Calculations on SiMe3Cl adsorbed on θ-TaN(0001), with a full layer of NH in the places of the next N (coverage 1.12 × 10¹⁴ cm⁻², molecular state) with r²SCAN+rVV10 (remark: an idealized termination) yield a min. nonbonded d(H···Ta), H in adsorbate, Ta in surface of 3.42 Å and a maximum adsorption-induced Si–Cl bond length change of 0.012 Å.